Simulation summary

Compound & Symmetry & Theory & Remark & Computed blueshift of the absorption onset from the bandgap [eV] & Absorption threshold for vertical transitions at α = 10 μm⁻¹ [eV] & α at 589 nm (direct transitions only) [per μm] & Ideal solar cell efficiency for a 0.5 μm thick absorber with direct absorption only [%] \\
\hline
Li3Sc2Se6Tb & C2/m, #12 & r²SCAN shifted to the HSE06 gap & 4f levels left out & 0.88 & 3.15 & 0.00 & 3.1 \\